Calculated properties

r2SCAN+rVV10 run on initially clean cubic TaN(100) after adsorption of 2.6 Cl atoms per nm², 0.77 nm² supercell (remark: the starting surface has a lower form) finished: mean Bader charge per added chlorine atom bonded to 1 Ta = -0.66 e, ⟨d(Cl–Ta)⟩ for added Cl bonded to 1 Ta = 2.392 Å
optB88-vdW//r2SCAN+rVV10 run on methylated amorphous SiO2 with 2.8 Si-CH3/nm² and 1.4 OH/nm² (model of SiOCH), reaction O-H* + SiH2I2 → O-SiH2I* + HI, surface cell area 1.45 nm² (remark: not checked against measurements; one patch of a glass that a learned potential made; the slab may have a lower form) finished: reaction energy with the products still adsorbed, referenced to the separated reactants = -0.87 eV, overall energy change of reaction from isolated reactants to isolated products = -0.65 eV, energy of desorption of the volatile product = 0.23 eV